Task: estimate the DFT-r2SCAN result for CaZn$_{5}$ in P6/mmm (r2SCAN lattice parameters and atomic positions).
Answer: average carrier speed at the Fermi level 9.65 ×10⁵ m/s

Q: What does rev-vdW-DF2 give for Ni(iPr-amd)2 adsorbed on Al/Ni-terminated NiAl(110) precovered with 2.4 CH3 per nm² (1.64 nm² cell, iPr-amd: N,N'-diisopropylacetamidinate) (remark: this method missed its lab check on clean surfaces; it binds differently on the clean surface)?
A: The adsorption energy relative to that on the clean surface (positive = destabilized) is 0.61 eV.

Q: What does PBEsol ΔSCF on HSE06 geometries give for a Ge atom (bonded to 3 O at 1.75 to 1.77 Å and 1 Ge at 2.43 Å; 0.2 Å into the amorphous GeO2 from the interface) in a stack of GeO$_{2}$/Ge(001) (model 2) (remark: atoms' shifts narrowly missed their lab check; one small model of the interface; includes this model's interface dipole)?
A: The Ge 2p XPS peak shift towards higher binding energy from the average position inside the elemental germanium is 1.21 eV, the initial-state component of the Ge 2p chemical shift from the mean peak position inside the germanium is 0.20 eV and the total minus initial-state Ge 2p core-level shift (both relative to the mean line inside the Ge) is 1.01 eV.

Q: What does DFT-r2SCAN give for interstitial O at the (011) twin boundary in MnP-type NiSi (1.51 solute atoms per nm²)?
A: The smallest distance between an oxygen atom and any silicon atom is 1.65 Å, the smallest distance between an oxygen atom and any nickel atom is 1.97 Å, the Bader charge of the O solute is -1.43 e and the expansion normal to the boundary relative to the clean boundary is 0.17 Å.